DFT results

When the (11-20) surface of Ti4InSiC2 (P-6m2) (6.1 Å film) is calculated with DFT-r2SCAN, the work function is 3.25 eV.
When a (110) slab of monoclinic CrRbCl$_3$ (C2/c, No. 15) (12.0 Å film) is calculated with DFT-HSE06 (remark: not the ground state), the surface energy is 0.09 J/m².
We ran DFT-HSE06 on Ba2CaS3 (Immm) and found that its lattice constant a is 4.338 Å, its lattice constant b is 6.236 Å, its lattice constant c is 13.15 Å, its density is 3.837 g/cm³, its mean distance to the nearest neighbour is 3.014 Å and its shortest distance between two atoms is 2.937 Å.
When PdAuIn2 (Fm-3m) is calculated with r2SCAN+rVV10, the formation energy is -0.33 eV per atom.
When neutral Zr$_\text{Al}$ in trigonal Al$_3$NiPtCoZr$_3$ (P3, No. 143) (27-atom cell) is calculated with r2SCAN+rVV10, the density of states within about 0.4 eV of the Fermi level is 0.518 states/eV per atom.
When monoclinic SnCo$_5$Fe$_3$Ta$_3$ (Cm, No. 8) is calculated with MS-PBEl, the computed band gap is 0.00 eV.
When Ga$_\text{Ge}$ (site 2 of 3) in tetragonal AlCu$_3$Ca$_2$Ge$_4$ (P$\bar{4}$m2, No. 115) (5% Ga) is calculated with DFT-HSE06, the density of states within about 0.4 eV of the Fermi level is 0.213 states/eV per atom.
We ran r2SCAN+SOC on a (100) slab of tetragonal Ta$_3$Si (I$\bar{4}$, No. 82) (10.2 Å film) and found that its work function is 4.11 eV.
We ran rVV10 on B$_\text{C}$ (site 2 of 2) in beta-Nb$_2$C (P$\bar{3}$1m, No. 162) (1 in 9) and found that its density of states within about 0.4 eV of the Fermi level is 0.543 states/eV per atom.
We ran DFT-r2SCAN on Al$_\text{Sn}$ (6-fold site) in tetragonal Sn$_3$RuSr (I4mm, No. 107) (1 in 15) (remark: doubtful: the cells may differ in a second way, such as a distortion that only some of them made, so their differences needn't come from the stated change) and found that its density of states within about 0.4 eV of the Fermi level is 0.550 states/eV per atom.
When orthorhombic GeSi$_5$ (Pmn2$_1$, No. 31) is calculated with DFT-r2SCAN, the volume is 20.5 Å³ per atom.
When Mn$_\text{V}$ (site 2 of 2) in trigonal V$_2$NbTa$_3$C$_6$ (P3m1, No. 156) (1 in 8) is calculated with r2SCAN+rVV10 (remark: doubtful), the substitution energy is 1.58 eV.
When a (0001) slab of hexagonal SnMn$_3$ (P6$_3$/mmc, No. 194) (6.4 Å film) is calculated with DFT-PBEsol, the density of states within about 0.2 eV of the Fermi level is 1.377 states/eV per atom, the spin polarisation near the Fermi level is 1.91 % and the largest spin moment on one atom is 2.244 μB.
When 2H-NbS$_2$ is calculated with optB88-vdW, the density of states within about 0.4 eV of the Fermi level is 0.723 states/eV per atom.
We ran rev-vdW-DF2 on Si$_\text{Ga}$ (next to 1 In and 3 Se) in trigonal GaIn$_2$TeSe$_2$ (P3m1, No. 156) (16.7% Si) and found that its computed gap between filled and empty levels is 0.000 eV.
When monoclinic Tl$_3$Na$_2$Br$_5$ (C2/m, No. 12) is calculated with HSE03, the computed band gap is 3.31 eV.